First-principles data

* Si(110) with H termination away from the reaction site, reaction PCl3(g) → PCl2* + Cl* (dissociative adsorption) at two bonded surface atoms (bare Si and bare Si), 1.25 nm² slab cell: HSE06-D3(BJ)//r²SCAN+rVV10 with a CCSD(T) cluster correction (remark: not checked against measurements) pre-reaction adsorption energy, negative when bound -0.63 eV, energy change on going from the separated reactants to the product -3.24 eV
* α-cristobalite SiO2(101) surface with 4.9 single silanols/nm², etch step (*O)3Si(OCH3) + H2O(g) → (*O)2Si(OCH3)(OH) + *OH (H2O breaking the Si-O back bond), periodic slab with a lateral area of 1.63 nm²: rev-vdW-DF2//r²SCAN+rVV10 (remark: not checked against measurements) initial-state adsorption energy Ead (negative for binding) -0.67 eV, E_rxn (product minus isolated reactants) 0.68 eV, ΔE_rxn (separated reactants → product, best site found) -0.09 eV
* bare Mo(110) surface, reaction TaCl5 → TaCl4* + Cl* (dissociative adsorption), 1.12 nm² slab cell: rev-vdW-DF2//r²SCAN+rVV10 (remark: not checked against measurements) pre-reaction adsorption energy, negative when bound -4.31 eV, reaction energy ΔE, separated reactants → product, at the most favorable site found -5.06 eV
* hydroxylated MgO(111) at a bridging OH density of 13.1 nm⁻², reaction O-H* + MoO2Cl2 → O-MoO2Cl* + HCl (first ligand exchange), 0.91 nm² slab cell: ωB97M-V//r²SCAN+rVV10 (remark: not checked against measurements) pre-reaction adsorption energy, negative when bound -1.20 eV, E_rxn (separated products vs. separated reactants) -1.19 eV, best-site reaction energy including product desorption, from separated reactants to separated products (best of the sites found) -1.44 eV, reaction energy from separated reactants to adsorbed products, before desorption -1.57 eV, product desorption energy 0.38 eV
* NiCl2(10-14), ligand transfer Cl* + HCOOH → HCOO* + HCl, which hands HCOO to a top Ni atom (originally bonded to 5 Cl), 1.44 nm² cell: ωB97M-V//r²SCAN+rVV10 (remark: not checked against measurements) binding energy of the reactant on the surface before reaction (negative if bound) -0.97 eV, reaction energy at infinite separation of both reactants and products 0.36 eV, reaction energy from the separated reactants to the adsorbed products, before desorption 0.06 eV, E_des of the gaseous product 0.30 eV
* amorphous InGaZnO4 with 6.9 OH per nm², reaction O-Ti(OiPr)3* + H2O → O-Ti(OH)(OiPr)2* + iPrOH (co-reactant's ligand exchange; following O-H* + Ti(OiPr)4 → O-Ti(OiPr)3* + iPrOH; the grafted Ti is bonded to one O and one OH of the surface), 1.16 nm² cell: r²SCAN+rVV10 (remark: not checked against measurements; one patch of a glass that a learned potential made) pre-reaction adsorption energy, negative when bound -0.99 eV, E_rxn (separated products vs. separated reactants) 0.13 eV, best-site reaction energy including product desorption, from separated reactants to separated products (best of the sites found) 0.06 eV, reaction energy from separated reactants to adsorbed products, before desorption -0.46 eV, product desorption energy 0.59 eV
* surface-fluorinated β-Ga2O3(010), 11.6 F nm⁻², ligand transfer F* + TiCl4 → Cl* + TiFCl3, which hands Cl to a top Ga atom (originally bonded to 3 F and 2 O), lateral cell area of 1.37 nm²: RPBE//r²SCAN+rVV10 (remark: not checked against measurements; the surface is metastable, as it has a lower form) binding energy of the reactant on the surface before reaction (negative if bound) 0.06 eV, reaction energy at infinite separation of both reactants and products -0.47 eV, reaction energy from the separated reactants to the adsorbed products, before desorption -0.15 eV, E_des of the gaseous product -0.31 eV
* clean InP (110), reaction Ga(C2H5)3(g) → Ga(C2H5)2* + C2H5* (dissociative adsorption; Ga(C2H5)2 goes to the P atom and C2H5 to the In atom) at two top atoms that surface each other across a trough (bare In and bare P), 1.47 nm² slab cell: r²SCAN+rVV10 (remark: not checked against measurements) pre-reaction adsorption energy, negative when bound -1.56 eV, energy change on going from the separated reactants to the product -1.45 eV
* amorphous Si2N2O with NH2, OH and NH surface densities of 1.7, 3.4 and 3.4 nm⁻², respectively, etch step (*NH)(*O)SiF2 + HF(g) → (*O)SiF3···*NH2 (HF adding across the Si-N back bond; once the site has reacted with 1 HF), 1.18 nm² cell, at the silicon atom that initially has bonds of 1.58 and 1.60 Å to fluorine, 1.62 Å to oxygen and 1.68 Å to nitrogen: HSE06-D3(BJ)//r²SCAN+rVV10 (remark: not checked against measurements; one patch of a glass that a learned potential made; one site of one small amorphous model; the surface is metastable, as it has a lower form) initial-state adsorption energy Ead (negative for binding) -0.73 eV, ΔE_rxn (separated reactants → product, best site found) -0.41 eV
* clean surface of amorphous Al2O3, ligand transfer O* + Hhfac → O-H* + hfac*, which hands hfac to a top Al atom (originally bonded to 3 O), lateral cell area of 1.11 nm²: r²SCAN+rVV10 (remark: not checked against measurements; one patch of a glass that a learned potential made) binding energy of the reactant on the surface before reaction (negative if bound) -1.49 eV, energy change from the separated reactants to the product -2.84 eV, reaction energy (from the separated reactants to the product, in the surface's lowest form found) -3.15 eV
* AlN(0001) with co-adsorbed H on surrounding sites, reaction H2(g) + C2H5* → H* + C2H6(g) (exchange with a surface group; the molecule's H atom bonds to the surface group's C atom, and the rest of the molecule stays on the surface) at a surface Al atom, H coverage of 3/4 monolayer, adjacent Al-H group, surface supercell of 1.00 nm²: rev-vdW-DF2//r²SCAN+rVV10 (remark: not checked against measurements) pre-reaction adsorption energy, negative when bound -0.31 eV, E_rxn (separated products vs. separated reactants) 0.08 eV, reaction energy from separated reactants to adsorbed products, before desorption -0.12 eV, product desorption energy 0.20 eV
* clean surface of amorphous HfO2, ligand transfer O* + COF2 → O-COF* + F*, which hands F to a top Hf atom (originally bonded to 5 O), lateral cell area of 1.19 nm²: ωB97M-V//r²SCAN+rVV10 (remark: not checked against measurements; one patch of a glass that a learned potential made) binding energy of the reactant on the surface before reaction (negative if bound) -2.25 eV, energy change from the separated reactants to the product -3.31 eV, ΔE_rxn (separated reactants → product, most favourable site found) -3.45 eV
* CaF2(111), ligand transfer F* + SiCl4 → Cl* + SiFCl3, which hands Cl to a top Ca atom (originally bonded to 7 F), lateral cell area of 1.52 nm²: r²SCAN+rVV10 (remark: not checked against measurements) binding energy of the reactant on the surface before reaction (negative if bound) -0.51 eV, reaction energy at infinite separation of both reactants and products -0.73 eV, reaction energy from the separated reactants to the adsorbed products, before desorption -1.16 eV, E_des of the gaseous product 0.43 eV
* β-Si3N4(0001) surface with 6.0 NH2/nm² and 6.0 NH/nm², reaction N-Hf(NEtMe)3* + NH3 → N-Hf(NH2)(NEtMe)2* + HNEtMe (co-reactant's ligand exchange; following N-H* + Hf(NEtMe)4 → N-Hf(NEtMe)3* + HNEtMe; the grafted Hf is bonded to one NH and one NH2 of the surface), 1.50 nm² slab cell: RPBE//r²SCAN+rVV10 (remark: not checked against measurements) pre-reaction adsorption energy, negative when bound -0.41 eV, E_rxn (separated products vs. separated reactants) -0.67 eV, best-site reaction energy including product desorption, from separated reactants to separated products (best of the sites found) -0.57 eV, reaction energy from separated reactants to adsorbed products, before desorption 0.52 eV, product desorption energy -1.19 eV
* Cl/Ge(111), reaction SiH4(g) + Cl* → H* + SiH3Cl(g) (exchange with a surface group; the two bonds swap partners) at a surface Ge atom, 1.25 nm² slab cell: HSE06-D3(BJ)//r²SCAN+rVV10 (remark: not checked against measurements) pre-reaction adsorption energy, negative when bound -0.18 eV, E_rxn (separated products vs. separated reactants) -0.22 eV, reaction energy from separated reactants to adsorbed products, before desorption -0.53 eV, product desorption energy 0.31 eV
* Si0.5Ge0.5(100)-(2×1), with one Cl on each dimer atom, etch step (*Si)2GeCl2 + Cl2(g) → (*Si)GeCl3 + *SiCl (Cl2 breaking the Ge-Si back bond; once the site has reacted with 1 Cl2), at a site where one Ge atom starts bonded to Cl at 2.14, Cl at 2.24, Si at 2.37, Si at 2.46 Å, 1.22 nm² cell: HSE06-D3(BJ)//r²SCAN+rVV10 with a ωB97M-V cluster correction (remark: not checked against measurements; includes the strain of a crowded layer; one random arrangement of the alloy) binding energy of the reactant on the surface before reaction (negative if bound) -0.22 eV, energy change from the separated reactants to the product -2.51 eV
* fluorinated In2O3(111) surface of the bixbyite phase at a F coverage of 3.4 nm⁻², ligand transfer F* + SiHCl(CH3)2 → Cl* + SiHF(CH3)2, which hands Cl to a top In atom (originally bonded to 3 O and 3 F), lateral cell area of 1.78 nm²: HSE06-D3(BJ)//r²SCAN+rVV10 (remark: not checked against measurements) binding energy of the reactant on the surface before reaction (negative if bound) -0.56 eV, reaction energy at infinite separation of both reactants and products -0.87 eV, reaction energy from the separated reactants to the adsorbed products, before desorption -1.49 eV, E_des of the gaseous product 0.62 eV
* unpassivated, adsorbate-free Ge(001) surface, 2×1, reaction GeH4(g) → GeH3* + H* (dissociative adsorption; GeH3 goes to the Sn atom and H to the Ge atom) at the two atoms of one dimer (bare Ge and bare Sn), 2.56 nm² slab cell: RPBE//r²SCAN+rVV10 (remark: not checked against measurements) pre-reaction adsorption energy, negative when bound 0.22 eV, reaction energy ΔE, separated reactants → product, at the most favorable site found -0.73 eV
* H-precovered 4H-SiC(0001) surface with bilayer steps, bare only where the reaction needs open sites, reaction H2O(g) → OH* + H* (dissociative adsorption; OH goes to the Si atom and H to the C atom) at an atom of a step's edge and a top atom bonded to it (bare C and bare Si), 2.62 nm² slab cell: HSE06-D3(BJ)//r²SCAN+rVV10 (remark: not checked against measurements) pre-reaction adsorption energy, negative when bound -1.29 eV, energy change on going from the separated reactants to the product -3.96 eV
* otherwise uncovered (11-20) surface of GaN, reaction NH3(g) + H* → NH2* + H2(g) (exchange with a surface group; the molecule's H atom bonds to the surface group's H atom, and the rest of the molecule stays on the surface) at a surface Ga atom, 1.14 nm² slab cell: ωB97M-V//r²SCAN+rVV10 (remark: not checked against measurements) pre-reaction adsorption energy, negative when bound -1.89 eV, E_rxn (separated products vs. separated reactants) -0.12 eV, reaction energy from separated reactants to adsorbed products, before desorption -0.22 eV, product desorption energy 0.10 eV
* LaF3(0001), ligand transfer F* + Al(CH3)3 → CH3* + AlF(CH3)2, which hands CH3 to a top La atom (originally bonded to 9 F), lateral cell area of 1.33 nm²: ωB97M-V//r²SCAN+rVV10 (remark: not checked against measurements) binding energy of the reactant on the surface before reaction (negative if bound) -1.55 eV, reaction energy from the separated reactants to the adsorbed products, before desorption -0.27 eV
* α-AlF3(01-12) decorated with a single added AlF3 unit, ligand transfer F* + NbCl5 → Cl* + NbFCl4, which hands Cl to the added Al atom (originally bonded to 5 F), lateral cell area of 1.92 nm²: rev-vdW-DF2//r²SCAN+rVV10 (remark: not checked against measurements) binding energy of the reactant on the surface before reaction (negative if bound) -1.46 eV, reaction energy at infinite separation of both reactants and products 0.10 eV, reaction energy from the separated reactants to the adsorbed products, before desorption -1.24 eV, E_des of the gaseous product 1.33 eV
* clean Si(001)-2×1 with one Sn atom at the nearest top-layer site of the same type, not bonded to the site, reaction BH3(g) → BH2* + H* (dissociative adsorption) at the two atoms of one dimer (bare Si and bare Si), 2.36 nm² slab cell: rev-vdW-DF2//r²SCAN+rVV10 (remark: not checked against measurements) pre-reaction adsorption energy, negative when bound -1.94 eV, energy change on going from the separated reactants to the product -1.88 eV
* Si(001)-(2×1) with all other surface sites capped by H, reaction Ge2H6(g) → GeH3* + GeH3* (dissociative adsorption; GeH3 goes to the Si atom and GeH3 to the As atom) at the two atoms of one dimer (bare Si and bare As), 2.36 nm² slab cell: RPBE//r²SCAN+rVV10 (remark: not checked against measurements) pre-reaction adsorption energy, negative when bound 0.37 eV, energy change on going from the separated reactants to the product 0.21 eV